First-principles data

With r2SCAN+SOC, we obtain for a (10-10)-oriented AlAgZr surface (P-62m) (d_slab = 17.6 Å) (remark: doubtful: it includes the strain energy of another functional's geometry) a surface energy of 1.89 J/m2.
With MS-B86bl, we obtain for a (001)-oriented BiPtS surface (P2_13) (d_slab = 6.3 Å) (remark: doubtful: it includes the strain energy of another functional's geometry) a surface energy of 0.35 J/m2.
Calculations on a (10-11)-oriented Pd3S2 surface (R32) (d_slab = 13.1 Å) with hybrid DFT (HSE06) (remark: doubtful: it includes the strain energy of another functional's geometry) yield a surface energy of 0.47 J/m2.
With hybrid DFT (HSE06), we obtain for a (10-10)-oriented GaIrV surface (P-62m) (d_slab = 6.2 Å) (remark: doubtful: it includes the strain energy of another functional's geometry) a surface energy of 2.10 J/m2.
Calculations on a (100)-oriented Cu5Ag2 surface (I4/mmm) (d_slab = 4.1 Å) with DFT (r2SCAN) yield a surface energy of 1.51 J/m2.
Calculations on the (010) surface of CaYCuTe3 (P21/m) (8.4 Å film) with r2SCAN+rVV10+SOC (remark: doubtful: it includes the strain energy of another functional's geometry) yield a surface energy of 0.76 J/m2.
With hybrid DFT (HSE06), we obtain for the (11-20) face of Lu2Te3 (lutetium(III) telluride) (R-3) (d_slab = 3.7 Å) a surface energy of 0.61 J/m2.
Calculations on the (101) surface of Ba2Zn (I4/mcm) (5.5 Å film) with DFT (r2SCAN) yield a surface energy of 0.38 J/m2.
With vdW-DF3-opt2, we obtain for a (10-10)-oriented Al3CuNi2Y3 surface (P-62m) (d_slab = 18.1 Å) (remark: doubtful: it includes the strain energy of another functional's geometry) a surface energy of 1.70 J/m2.
Calculations on a (100)-oriented CuAgMg4 surface (I422) (d_slab = 16.2 Å) with r2SCAN+rVV10 yield a surface energy of 1.19 J/m2.
Calculations on a (001)-oriented BiRuPb2O6 surface (P2_1/c) (d_slab = 4.2 Å) with SevenNet-l3i5 (machine-learned potential) (remark: not the ground state) yield a surface energy of 0.61 J/m2.
With DFT (r2SCAN), we obtain for the (10-11) surface of BaGa2Ge2 (P-3m1) (10.0 Å film) a surface energy of 0.39 J/m2.